Calculated properties

pristine W(110), surface W atom (bonded to 10 W, and to Cl of the adsorbate; level with the adsorbate-free surface's top heavy atom; one of 8 alike) beside reacted Si(nPr)Cl3 (split into C3H7Si (on W) and 3 × Cl (on W)), 0.88 nm⁻² coverage / PBEsol ΔSCF on r²SCAN+rVV10 geometries (remark: its lab check passed, but had no case like this; other products may be lower) / core-level W 4f7/2 binding energy (from the Fermi level, calibrated to one measured line) 31.24 eV / core-level W 4f7/2 binding-energy shift (relative to the substrate's own line) -0.15 eV